Computed values

Calculations on CuGaS4Zn2 (space group No. 82) (temperature: 300, bands: hse06, carriers: holes, doping: 19) with strained cells' stresses (r2SCAN) yield a longitudinal modulus used as AMSET input of 132 GPa.
Calculations on BiCaTl (space group No. 216) with r2SCAN meta-GGA yield a volumetric mass density of 7.24 g/cc, a formation energy ΔEcp relative to the most competing phases of 182 meV per atom and a cohesive energy of the solid of 2.59 eV/atom.
With r2SCAN meta-GGA, we obtain for Na2Ga3N3 (space group P3m1) a heat of formation of -0.4 eV/atom.
Calculations on GeMnRh (space group No. 62) with r2SCAN meta-GGA yield a Fermi velocity (RMS average) of 4.60 10⁵ m/s and an ω_p²(majority spin) − ω_p²(minority spin) of 5.0 eV².